Calculated properties

At the DFT-LDA level, Ga3P2As [Imm2] shows an enthalpy of formation of -0.36 eV/atom.